Computed values

Within hybrid DFT (HSE06), a neutral Al vacancy (11-fold site) in Cu9Al4 (space group P-43m) (52-atom cell) is found to have a density of states within about 0.4 eV of the Fermi level of 0.188 states/eV per atom.

AlBa2O6W (space group I4/mmm, No. 139) was studied in DFT (r2SCAN), where its density of states within about 0.4 eV of the Fermi level equals 0.461 states/eV per atom.